Simulation summary

* substitutional titanium (Ti_Al) with additional hydrogen near the a-Al2O3/a-InGaZnO4 heterointerface, 1.3 Å into the amorphous Al2O3 from interface 1: HSE06 (remark: one site in one model; the passivant doesn't stay bonded at the defect; its depth differs with its charge) net spin moment of the cell at charge +1 1 μ_B, maximum Hirshfeld spin moment on a single atom (Ti), charge state +1 0.89 μ_B
* clean Cu(111), Ga atom (in BrGa; bonded to Br, and to 3 Cu of the surface) of reacted GaBr3 (split into BrGa (on Cu) and 2 × Br (on Cu)), coverage 1.14 per nm²: r²SCAN ΔSCF on r²SCAN+rVV10 geometries (remark: not checked against measurements; other products may be lower) Ga 2p3/2 BE shift from Ga with 3 bonded Br neighbors in GaBr3 vapor (WF of the adsorbate-free surface added) -4.04 eV, initial-state Ga 2p3/2 binding energy shift (vs. Ga bound to 3 Br in gaseous GaBr3, work function of the adsorbate-free surface added) -0.85 eV, final-state (FS) term of the Ga 2p3/2 CLS (ref. Ga bound to 3 Br in GaBr3 gas, adsorbate-free surface WF added) -3.19 eV
* AbbA BccB bilayer of GaSe-type In2SeTe with an Se/Se interface, atomic planes Te-In-In-Se-Se-In-In-Te from the bottom, sites lettered from the bottom, anions in capitals: HSE06 on r²SCAN+rVV10 geometries (remark: not checked against measurements) valence band edge Ev relative to the upper vacuum level (at fractional position 0.12 along the line from Γ to K) -5.652 eV, contribution of layer 1 from the bottom to the valence band maximum 53 %, contribution of layer 2 from the bottom to the valence band maximum 47 %, vacuum-aligned CBM at the Gamma point (top-side vacuum reference) -4.102 eV, CBM weight on layer 1 from the bottom 45 %, CBM weight on layer 2 from the bottom 55 %
* ordered Hf0.5Zr0.5O2 (Pc, #7), zirconium–oxygen divacancy (V_Zr–V_O), on the O site with 1 Hf + 2 Zr neighbours at a mean 2.11 Å, net spin 0 μB at charge -2 and 1 μB at charge -3: HISS mass-weighted displacement ΔQ between charge states -2 and -3 3.12 amu^½ Å, max. atomic displacement, -2/-3 0.30 angstrom
* Ta2AlC (P63/mmc), Sn on Ta's site: optB86b-vdW on r²SCAN geometries (remark: not checked against measurements) solution energy of Sn relative to bulk Sn and bulk Ta 3.99 eV
* excess carbon atom in a-Ta4N, mean over cells, no tunneling: PBEsol + harmonic transition-state theory on rescaled r²SCAN geometries and vibrations (remark: not checked against measurements; a cell of the glass isn't fully settled; the settled glass's own saddles weren't calculated, which makes the barrier unsure; a most stable site has a host atom moved to another place, and a lower one may have been missed; the glass itself settled at a site, which makes this unsure; for H in metallic glasses such barriers are mostly above the measured ones; a learned potential made the glass; may be off by several orders of magnitude) log₁₀[D(25 °C)/(m²/s)] -48.8, log₁₀[D(100 °C)/(m²/s)] -40.3, log₁₀[D(400 °C)/(m²/s)] -25.2
* clean (100) surface of TiN, reaction H2S → SH* + H* (dissociative adsorption), 1.16 nm² cell: rev-vdW-DF2//r²SCAN+rVV10 (remark: not checked against measurements) product energy referenced to the separated reactants, at the energetically preferred site found -0.83 eV
* reaction SiBr3CH3* → SiBr3* + CH3* on Mo/Si-terminated tetragonal MoSi2(110): RPBE//rev-vdW-DF2 (remark: not checked against measurements) surface reaction energy ΔE, each adsorbate in its own cell 0.49 eV
* Ru(0001), with a quarter layer of O in hcp hollows (2×2), C atom (bonded to 3 F, and to Ru of the surface) of intact adsorbed CF3, coverage 0.99 per nm²: RPBE ΔSCF on r²SCAN+rVV10 geometries (remark: its lab check passed, but had no case like this) C 1s BE (vs. EF, one-point calibration to experiment) 288.85 eV
* interstitial O defect in the near-interface region of an amorphous Al2O3/monolayer MoS2 stack, 5.5 Å into the amorphous Al2O3 from interface 1, bonded to 2 Al + 1 O at charge +1, bonded to 3 Al at charge -2: HSE06+D3(BJ) (remark: one site in one model; its depth differs with its charge; this method missed its lab check) defect effective U parameter centered on charge state 0 1.12 eV
* GaAs(100)-(2×2), ending in As-S pairs, recoil ejection of Ga from the surface, kick along the outward normal to the Ga atom, which has 3 Ga-As and 1 Ga-S bonds to the surface and lies 1.50 Å below the highest atom, 1.28 nm² cell at 0 K: r²SCAN molecular dynamics (remark: not checked against measurements; it probably has to squeeze past another atom; a weaker kick sends it skimming sideways, and might free it in the end; from the kinematics of one elastic head-on hit from behind, so not a sputtering threshold) minimum incident He ion energy to reach the recoil threshold 43.8 eV, minimum incident Ne ion energy to reach the recoil threshold 12.9 eV, minimum incident Ar ion energy to reach the recoil threshold 9.70 eV, minimum incident Kr ion energy to reach the recoil threshold 9.07 eV, minimum incident Xe ion energy to reach the recoil threshold 9.92 eV, threshold electron energy for knock-on ejection 233 keV
* amorphous gallium-zinc oxide (2:1 Ga:Zn), O atom (bonded to 2 Ga and 1 Zn; 3.10 Å from the defect) (the higher in coupling of 2 such) at interstitial H (charge +1; as a hydroxyl; nearest metals Zn at 2.4 Å, Ga at 2.4 Å, Ga at 2.6 Å, Zn at 2.6 Å and Ga at 2.8 Å): r²SCAN (remark: such values missed their lab check; a learned potential made the glass; includes a lasting rearrangement of the glass) ¹⁷O QCC (C_Q) 5.41 MHz, quadrupole asymmetry parameter η 0.84
* zinc blende boron nitride, Mg–Mg defect pair (Mg_B–Mg_B), charge 0, spin 1, about C2v symmetry, nucleus: N with 4 B at 1.54 to 1.58 Å, 2.38 Å from the atom with the most spin, mean of 4 alike: HSE06 (remark: probably depends on the cell's size) PAW-sphere p spin population of the atom 0.032 electrons
* niobium diboride (P6/mmm, #191), V_B–H complex, H next to 1 B: RPBE on rescaled r²SCAN geometries (remark: not checked against measurements; the real crystal is probably full of vacancies, unlike this ideal one) binding energy of interstitial hydrogen to the vacancy excluding ZPE (positive for attraction) 1.50 eV, vacancy trap binding energy for the hydrogen interstitial (attraction positive, r2SCAN ZPVE included) 1.52 eV
* elementary step HCOOH* → HCO* + OH* over Rh(211) in the presence of 2.8 preadsorbed CH2CHCH2 species per nm², 1.07 nm² cell: rev-vdW-DF2 (remark: not checked against measurements; an adsorbed state may be short-lived) surface reaction energy ΔE, each adsorbate in its own cell -0.41 eV
* amorphous indium-gallium oxide (1:2 In:Ga), O atom (neighbours Ga at 1.82 Å (which has 4 O), Ga at 1.87 Å (4 O), In at 2.14 Å (5 O)), defect-free, quenched sample 7: HSE06 ΔSCF on r²SCAN geometries (remark: not checked against measurements; a learned potential made the glass) ΔBE(O 1s) relative to the O mean in the defect-free film -0.04 eV
* monoclinic hafnium(IV) oxide, Br dopant on an O site, charge 0, spin 1/2, on the O site with 3 Hf at a mean 2.08 Å, about C1 symmetry, nucleus: Br with 3 Hf at 2.49 to 2.68 Å and 4 O at 2.60 to 2.84 Å, part of the defect, 2.49 Å from the atom with the most spin: r²SCAN on HSE06 geometries eQV_zz/h for the bromine-79 nucleus -85.2 MHz, net spin within the atom's Voronoi cell 0.013 electrons
* Lu2Ni2In intermetallic (Cmmm, #65), (011) top surface, current along [100], single crystal with fully diffuse surfaces, with the a axis shorter than b: r²SCAN + a Boltzmann size-effect model (remark: not checked against measurements; its bulk resistivity comes from a calculation that missed its lab check) thin-film resistivity at 295 K and 5 nm thickness 14.5 uOhm cm, thin-film resistivity at 295 K and 10 nm thickness 12.4 uOhm cm, thin-film resistivity at 295 K and 20 nm thickness 11.3 uOhm cm
* wurtzite AlN (P63mc), Ga on Al's site next to a vacancy of N, net spin 0 μB at charge +1 and 1 μB at charge 0: HSE06 (remark: such values missed their lab check) lattice relaxation energy in charge state +1, starting from the relaxed structure of charge state 0 0.86 eV, S (q = +1, from the q = 0 geometry) 19, effective phonon energy at charge +1, +1/0 configuration coordinate 38 meV, lattice relaxation energy in charge state 0, starting from the relaxed structure of charge state +1 0.86 eV, S (q = 0, from the q = +1 geometry) 18, effective phonon energy at charge 0, +1/0 configuration coordinate 40 meV
* bixbyite diindium trioxide, H–Zn defect pair (H_i–Zn_In), on the In site with 6 O neighbours at a mean 2.19 Å, net spin 1 μB at charge +1 and 0 μB at charge 0, in a metastable form at charge +1: HSE06 mass-weighted displacement ΔQ between charge states +1 and 0 1.50 amu^½ Å, max. atomic displacement, +1/0 0.09 angstrom
* Si0.5Ge0.5(100)-(2×1), with one H on each dimer atom, band of the symmetric N-C stretch of CH3 bonded to N (3 modes per cell) at the reacting site after the step Si-H* + Hf(NMe2)4 → Si-Hf(NMe2)3* + HNMe2, 1.2 nm² cell: PBEsol (remark: not checked against measurements; one random arrangement of the alloy; the product may have lower forms; rough, from few k-points) infrared band strength per cell, summed over the two in-plane axes 350 km/mol
* near-interface Si dangling bond with three Si back-bonds at Si2N2O/Si(001), 1.0 Å into the Si from interface 2, total charge 0, reaction: Si• + H2 → Si-H + H: r²SCAN (remark: one path at one site in one model; an end point may not be fully relaxed; the same calculation in HSE06 missed its lab check) reaction energy from isolated reactants to isolated products 1.36 eV
* gas-phase dissociative ionization e⁻ + AlMe2(dmp) → AlMe(dmp)⁺ + CH3 + 2 e⁻, dmp: 3-dimethylaminopropyl: CCSD(T)//ωB97X-D3(BJ) (remark: not checked against measurements) thermochemical threshold Eth(0 K) 8.37 eV
* gaseous PbF, name: lead monofluoride: binary-encounter-Bethe (BEB) theory on G0W0 levels//ωB97X-D3(BJ) (remark: not checked against measurements; too low, as an outer core shell is left out) peak position of the electron-impact ionization cross section 65 eV